First-principles data

Compound, Symmetry, Case, Method, Remark, Result
tetragonal Ga3B2As5, "I-4m2, tetragonal", fixed Al3B2As5 cell, optB88-vdW, -, calculated band gap 0.34 eV
TaAgCo4, F-43m, -, HSE06, "doubtful: the run may have ended in a false, metastable or unconverged electronic or spin state", frequency of the lowest Γ-point optical mode (negative values denote imaginary frequencies) -171.7 cm-1
Ga3In2N4Sb, Imm2, -, PBEsol, -, frequency of the lowest Γ-point optical mode (negative values denote imaginary frequencies) 34.21 cm-1
orthorhombic ordered W0.8Mo0.2, "Fmmm, orthorhombic", -, PBEsol, -, mean density of states in a window of roughly ±0.2 eV centred on EF 0.506 states/eV per atom
Ti4GaSi, I422, -, MACE-MPA-0 (machine-learned potential), -, "elastic constant C44 62.70 GPa; Poisson's ratio (Voigt–Reuss–Hill average) 0.328; speed of sound (longitudinal, polycrystalline) 6.578 km/s; polycrystalline transverse sound velocity 3.328 km/s; Debye temperature ΘD from the average sound velocity 441.5 K"
monoclinic CuAs3O8, "C2/m, monoclinic", -, r2SCAN+rVV10, -, formation enthalpy -1.12 eV per atom
tetragonal HfLi, "P4/nmm, tetragonal", -, HSE06, -, volume per atom 21.4 Å^3/atom
rhombohedral Ag3AuO2, "R-3m, rhombohedral", -, PBEsol, -, formation enthalpy -0.03 eV per atom